Simulation summary

[r2SCAN+U+rVV10] KVSbI₆ [P312, No. 149]: electron density of states mass = 2.6 m_e, effective density of conduction states at 300 K = 1.1e+20 per cm³, distance to the next conduction band of its spin = 0.01 eV, hole mass = 3.9 m_e, hole density of states mass = 3.0 m_e, effective density of valence states at 300 K = 1.3e+20 per cm³
[DFT (r2SCAN)] LaAgIn₂ [Cmcm, No. 63]: electrons per atom (filled shells, La 5d) = 2.2, band centre from the Fermi level (filled shells, La 5d) = -2.14 eV, electrons per atom (filled shells, La 4f) = 0.1, band centre from the Fermi level (filled shells, La 4f) = -1.53 eV, electrons per atom (filled shells, Ag 4d) = 9.7, band centre from the Fermi level (filled shells, Ag 4d) = -5.19 eV
[r2SCAN+rVV10] C₁₆H₁₄BrNO₄ [P2₁, No. 4]: quadrupole coupling size (Br) = 555 MHz, highest NQR line (Br) = 278 MHz
[r2SCAN+rVV10] C26H22CuN4O10 [P-1]: mean Bader basin volume (N) = 9.7 Å³, mean Bader basin volume (H) = 5.6 Å³, mean Bader basin volume (Cu) = 9.5 Å³, mean Bader basin volume (C) = 10.0 Å³, mean Bader basin volume (O) = 16.2 Å³
[DFT (r2SCAN)] KLu2CuS4 [Cmcm]: electron effective mass = 0.63 electron masses
[DFT (r2SCAN)] potassium phosphate tribasic (K₃PO₄) [Pnma, No. 62]: nearest neighbours (P–O) = 1.55 Å, nearest neighbours (K–O) = 2.56 Å
[DFT (r2SCAN)] Ag2OF [Imma]: field gradient Vzz (O) = 5.81 ×10²¹ V/m², field gradient's asymmetry (O) = 0.94, quadrupole coupling size (O) = 3.59 MHz, highest NQR line (O) = 0.961 MHz, field gradient Vzz (F) = 6.04 ×10²¹ V/m², field gradient's asymmetry (F) = 0.92
[DFT (r2SCAN)] Zr₂Cu [C2/m, No. 12]: elastic constant (C11) = 145 GPa, elastic constant (C12) = 72.8 GPa, elastic constant (C13) = 99.0 GPa, elastic constant (C22) = 155 GPa, elastic constant (C23) = 90.2 GPa, elastic constant (C33) = 170 GPa